First-principles data

Within r2SCAN with a full core hole, an O atom (neighbours Ga at 1.93 Å (which has 4 O), Zn at 1.96 Å (3 O), In at 2.13 Å (5 O), In at 2.48 Å (5 O); 2.03 Å from the defect) at an O vacancy (charge +2; the missing O was bonded to 2 In and 1 Zn; nearest metals In at 1.9 Å, In at 2.3 Å, Zn at 2.4 Å, Ga at 3.4 Å and Ga at 3.5 Å) in InGaZnO4 with an amorphous structure (smeared by 1 eV, energy axis anchored to the peak position measured for ZnO) (remark: not checked against measurements; a learned potential made the glass; includes a lasting rearrangement of the glass) is found to have a peak cross-section of the O K-edge absorption (1st of 2 peaks) of 1.04 Mb and a peak cross-section of the O K-edge absorption (2nd of 2 peaks) of 0.79 Mb.